DFT results

Formula & Case & Functional & SiO displacement along the outward normal at t = 47.76 fs [Å] & SiO displacement along the outward normal at t = 63.71 fs [Å] & SiO displacement along the outward normal at t = 87.63 fs [Å] & SiO displacement along the outward normal at t = 124.79 fs [Å] \\
\hline
initially bare β-Si3N4(10-10), then modified (2 N replaced by 3 O: 6.0 per nm²) & recoil ejection of SiO from the surface, kick along the outward normal to the group SiO as a whole with ligands that it shared with its neighbours, which has 3 Si-O and 1 O-Si bonds to the surface and whose Si lies 2.42 Å below the highest atom, 1.32 nm² cell at 0 K, one trajectory after a recoil of 29.02 eV & r2SCAN molecular dynamics & 3.51 & 4.03 & 4.50 & 5.00 \\